| compound | symmetry | system | functional | result |
|---|---|---|---|---|
| AgCu2Sb | F-43m, #216 | - | DFT-r2SCAN | lattice constant a 6.428 Å; density 8.921 g/cm³; mean distance to the nearest neighbour 2.783 Å; shortest distance from Ag to its first shell of neighbours 2.783 Å; longest distance from Ag to its first shell of neighbours 2.783 Å |
| Hf3Zr2S3Se7 | P3m1 | +1.5% biaxial strain in the (0001) plane | r2SCAN+D3(BJ) | lattice constant a 3.784 Å; lattice constant c 30.27 Å; density 6.048 g/cm³; mean distance to the nearest neighbour 2.646 Å; shortest distance from Hf to its first shell of neighbours 2.562 Å; longest distance from Hf to its first shell of neighbours 2.688 Å |